First-principles data

A surface Mo atom (bonded to 10 Mo, and to O of the adsorbate; level with the adsorbate-free surface's top heavy atom) beside intact adsorbed MoO2Cl2 on uncovered (110) face of molybdenum (coverage 0.89 per nm²) was studied in r²SCAN on r²SCAN+rVV10 geometries (remark: partly dissociated, with a bond stretched by over 18%; at best metastable, as a reacted form is lower), where its ground-state q_Bader(Mo) equals 0.26 e and its Bader charge of Mo with the core hole (hole charge included) equals -0.18 e.